According to r2SCAN, an O atom (bonded to 1 In, 1 Ga and 1 Zn; 3.31 Å from the defect) at interstitial H (charge +1; as a hydroxyl; nearest metals Zn at 2.4 Å, In at 2.6 Å, In at 2.9 Å, In at 3.1 Å and Ga at 3.2 Å) in amorphous InGaZnO4 of low density (5.24 g/cm³) (remark: not checked against measurements; a learned potential made the glass; without the cell's charged background, about 0.2 eV higher per unit of positive charge; with the core hole its sign may differ) has an O 1s BE shift (initial state only) vs. mean O BE of the defect-free film of -0.07 eV and an initial-state O 1s core-level binding energy shift relative to the same atom in the defect-free structure of 0.07 eV.